Simulation summary

Sr4Bi2O (space group P2_1/m) was studied in r2SCAN+rVV10, where its modulus of elasticity in shear equals 17.7 GPa, its modulus of elasticity in tension equals 43.8 GPa, its Poisson coefficient equals 0.24, its crystallographic density Dx equals 5.49 g/cc, its bulk modulus under hydrostatic loading equals 26.0 GPa and its universal elastic anisotropy index equals 1.4.

Cu3O2F2 (space group P21/c) was studied in r2SCAN meta-GGA, where its modulus of elasticity in shear equals 33.6 GPa, its modulus of elasticity in tension equals 90.3 GPa, its Poisson coefficient equals 0.34, its crystallographic density Dx equals 5.43 g/cc, its bulk modulus under hydrostatic loading equals 93.3 GPa and its universal elastic anisotropy index equals 0.29.

HfVPt6 (space group P4/mmm) was studied in r2SCAN meta-GGA, where its modulus of elasticity in shear equals 110 GPa, its modulus of elasticity in tension equals 287 GPa, its Poisson coefficient equals 0.31, its crystallographic density Dx equals 18.7 g/cc, its bulk modulus under hydrostatic loading equals 248 GPa and its universal elastic anisotropy index equals 0.39.

Within r2SCAN meta-GGA, YPt6B2 (space group P6/mmm) is found to have a modulus of elasticity in shear of 52.8 GPa, a modulus of elasticity in tension of 145 GPa, a Poisson coefficient of 0.38, a crystallographic density Dx of 14.5 g/cc, a bulk modulus under hydrostatic loading of 194 GPa and a universal elastic anisotropy index of 3.7.

Within r2SCAN+rVV10, CuZn2GaTe4 (space group I-42m) is found to have a modulus of elasticity in shear of 26.6 GPa, a modulus of elasticity in tension of 68.7 GPa, a Poisson coefficient of 0.29, a crystallographic density Dx of 5.85 g/cc, a bulk modulus under hydrostatic loading of 54.8 GPa and a universal elastic anisotropy index of 0.69.

Within r2SCAN meta-GGA, YbFe4Al8 (space group I4/mmm) is found to have a modulus of elasticity in shear of 84.8 GPa, a modulus of elasticity in tension of 204 GPa, a Poisson coefficient of 0.20, a crystallographic density Dx of 5.37 g/cc, a bulk modulus under hydrostatic loading of 113 GPa and a universal elastic anisotropy index of 0.33.

Mg2TiRh4Ge (space group P4/mmm) was studied in r2SCAN meta-GGA, where its modulus of elasticity in shear equals 78.7 GPa, its modulus of elasticity in tension equals 206 GPa, its Poisson coefficient equals 0.31, its crystallographic density Dx equals 8.51 g/cc, its bulk modulus under hydrostatic loading equals 180 GPa and its universal elastic anisotropy index equals 0.14.

MgNi2Sb (space group Fm-3m) was studied in r2SCAN meta-GGA, where its modulus of elasticity in shear equals 45.9 GPa, its modulus of elasticity in tension equals 123 GPa, its Poisson coefficient equals 0.34, its crystallographic density Dx equals 7.67 g/cc, its bulk modulus under hydrostatic loading equals 128 GPa and its universal elastic anisotropy index equals 2.2.

V3NiAl (space group P2_1/m) was studied in r2SCAN meta-GGA, where its modulus of elasticity in shear equals 80.2 GPa, its modulus of elasticity in tension equals 206 GPa, its Poisson coefficient equals 0.29, its crystallographic density Dx equals 6.08 g/cc, its bulk modulus under hydrostatic loading equals 161 GPa and its universal elastic anisotropy index equals 0.76.

SnGeS3 (space group P2_1/c) was studied in r2SCAN+rVV10, where its modulus of elasticity in shear equals 15.5 GPa, its modulus of elasticity in tension equals 36.6 GPa, its Poisson coefficient equals 0.18, its crystallographic density Dx equals 3.90 g/cc, its bulk modulus under hydrostatic loading equals 14.6 GPa and its universal elastic anisotropy index equals 2.1. As measured, SnGeS3 (P21/c) has a density of 3.879 g/cm³ (monoclinic, calculated from X-ray cell).

Within r2SCAN+U, Zn2NiIrO6 (space group P2_1/c) is found to have a modulus of elasticity in shear of 74.7 GPa, a modulus of elasticity in tension of 197 GPa, a Poisson coefficient of 0.32, a crystallographic density Dx of 7.86 g/cc, a bulk modulus under hydrostatic loading of 178 GPa and a universal elastic anisotropy index of 0.09.

Within r2SCAN meta-GGA, Ba(ClO3)2 (space group Fdd2) is found to have a modulus of elasticity in shear of 13.3 GPa, a modulus of elasticity in tension of 35.0 GPa, a Poisson coefficient of 0.32, a crystallographic density Dx of 3.31 g/cc, a bulk modulus under hydrostatic loading of 31.5 GPa and a universal elastic anisotropy index of 0.68.